DFT results

With HISS, we obtain for Al on Si's site next to Ge on Si's site in 4H-SiC (space group P63mc) (on the hexagonal site of Si and the hexagonal site of Si, net spin 1 μB at charge 0 and 0 μB at charge -1) (remark: the pair isn't bound at some charges; from an extrapolated curve; such values missed their lab check) a Franck–Condon relaxation energy in charge state 0 after a vertical transition from charge state -1 of 0.30 eV and a HR factor, q = 0, starting at the q = -1 geometry of 4.5.
With HISS, we obtain for the Mo_i defect in alpha-Al2O3 (space group R-3c, No. 167) (net spin 1 μB at charge +5 and 2 μB at charge +4) (remark: the same atoms are lower as another defect; an unsure charge correction; such values missed their lab check) a Franck–Condon relaxation energy in charge state +5 after a vertical transition from charge state +4 of 1.15 eV, a HR factor, q = +5, starting at the q = +4 geometry of 13, an effective harmonic phonon energy of the q = +5 potential energy curve in the +5/+4 configuration coordinate diagram of 79 meV, a Franck–Condon relaxation energy in charge state +4 after a vertical transition from charge state +5 of 1.19 eV, a HR factor, q = +4, starting at the q = +5 geometry of 14 and an effective harmonic phonon energy of the q = +4 potential energy curve in the +5/+4 configuration coordinate diagram of 80 meV.